Computed values

transition-state theory on rev-vdW-DF2//r²SCAN+rVV10 gives the reaction RuO4 → RuO3* + O* at a full inhibitor layer of isopropanol (bound by iPrOH → C3H7O* + ½ H2; 3.4 per nm²) on bare Cu(111) (1.48 nm² cell, gas at 10 Pa) (remark: not checked against measurements; the inhibitors move aside, over an unknown barrier; with estimated vibrations) an Arrhenius E_a of the reaction from the adsorbed state at 250 °C of 0.93 eV, a log10 of the rate constant from the adsorbed state in s⁻¹ at 250 °C of 4.2, a log10 of the reverse rate constant in s⁻¹ at 250 °C of 6.4 and a log10(r_fwd / s⁻¹) per site at 250 °C, reverse reaction neglected of 3.9.
transition-state theory on rev-vdW-DF2//r²SCAN+rVV10 gives the reaction Co(iPr-amd)2 → C16H33CoN4* + H* (by C-H scission; Co(iPr-amd)2 = bis(N,N'-diisopropylacetamidinato)cobalt) on bare Ru(0001) (1.57 nm² cell, gas at 10 Pa) (remark: this method missed its lab check on sticking probabilities) a log10 of the reverse rate constant in s⁻¹ at 250 °C of 6.8 and a log10 of the reactive uptake coefficient at 250 °C of 0.0.
transition-state theory on optB88-vdW//r²SCAN+rVV10 gives the reaction O-H* + Ru(EtCp)2 → O-Ru(EtCp)* + EtCpH (Ru(EtCp)2 = bis(ethylcyclopentadienyl)ruthenium) on aminated (001) surface of monoclinic HfO2 with bridging NH2 and OH densities of 3.8 and 3.8 nm⁻², respectively (10 Pa gas pressure, 1.06 nm² cell) (remark: r2SCAN+rVV10 missed its lab check on sticking probabilities; a higher saddle may lie on the way; crowded by its periodic images; the slab has a lower form) a log10 of the net rate per site in s⁻¹ at 150 °C, for this reaction in the absence of competing ones of -13.8, a log10 of the net rate per site in s⁻¹ at 250 °C, for this reaction in the absence of competing ones of -11.3, a log10 of the net rate per site in s⁻¹ at 350 °C, for this reaction in the absence of competing ones of -9.6 and a log10 of the net rate per site in s⁻¹ at 450 °C, for this reaction in the absence of competing ones of -8.4.
optB88-vdW//r²SCAN+rVV10 predicts that the reaction MoCp2H2 → C10H11Mo* + H* (by C-H scission; MoCp2H2 = bis(cyclopentadienyl)dihydridomolybdenum) at a full inhibitor layer of butanethiol (bound by BuSH → C4H9S* + ½ H2; 6.1 per nm²) on clean W(110) surface (surface cell area 1.48 nm²) (remark: not checked against measurements; from a constrained structure, not a true saddle) has an E_TS relative to the separated reactants of 5.78 eV and an activation barrier from the adsorbed state of 6.28 eV.
transition-state theory on optB88-vdW//r²SCAN+rVV10 gives the reaction Si-H* + Hf(NEtMe)4 → Si-Hf(NEtMe)3* + HNEtMe (Hf(NEtMe)4 = tetrakis(ethylmethylamido)hafnium) on Si-H-terminated α-cristobalite SiO2(101) (4.9 groups/nm²) (10 Pa gas pressure, 1.63 nm² cell) (remark: r2SCAN+rVV10 missed its lab check on sticking probabilities; with estimated vibrations) a log10 of the net rate per site in s⁻¹ at 150 °C, for this reaction in the absence of competing ones of -10.8, a log10 of the net rate per site in s⁻¹ at 250 °C, for this reaction in the absence of competing ones of -9.9, a log10 of the net rate per site in s⁻¹ at 350 °C, for this reaction in the absence of competing ones of -9.3 and a log10 of the net rate per site in s⁻¹ at 450 °C, for this reaction in the absence of competing ones of -8.8.
transition-state theory on rev-vdW-DF2//r²SCAN+rVV10 predicts that Mo(CO)6 adsorbed on a full inhibitor layer of butyltrihydroxysilane (bound by Si(nBu)(OH)3 → SiC4H11O3* + ½ H2; 5.2 per nm²) on clean Mo(110) surface (10 Pa gas pressure, 1.54 nm² cell) (remark: not checked against measurements; the reference layer relaxed to a lower form; with estimated vibrations) has a log10 of the equilibrium fractional coverage by the intact molecule at 250 °C, ignoring reactions of -10.2.
r²SCAN+rVV10 predicts that MoCl5 adsorbed on a full inhibitor layer of methanesulfonic acid (bound by MeSO3H → CH3SO3* + ½ H2; 5.6 per nm²) on clean (100) surface of TiN (surface cell area 1.78 nm²) (remark: the adsorbed precursor is ionized, so this holds only at about one per cell) has a shortest distance from the molecule's Cl to an inhibitor's H of 2.65 Å, a height of the precursor Mo atom above the topmost heavy atom of the undisturbed layer of 3.7 Å and a net Bader charge of the adsorbed molecule of -0.57 e.
r²SCAN+rVV10 predicts that the reaction [C2H4S2]H* + Ru(EtCp)2 → [C2H4S2]Ru(EtCp)* + EtCpH (Ru(EtCp)2 = bis(ethylcyclopentadienyl)ruthenium) at a full inhibitor layer of 1,2-ethanedithiol (bound by ethanedithiol + NH2* → C2H5S2* + NH3; 3.4 per nm²), less one molecule per cell, on amorphous Si3N4, surface groups: 4.3 NH2/nm² + 4.3 NH/nm² (surface cell area 1.16 nm²) (remark: not checked against measurements; its edge-sharing tetrahedra may be unusually reactive; one patch of a glass that a learned potential made; the reference layer relaxed to a lower form; the slab has a lower form) has an adsorbed-product state energy with respect to the isolated reactants of -0.30 eV and a ΔE_rxn (separated reactants → separated products) of 1.80 eV.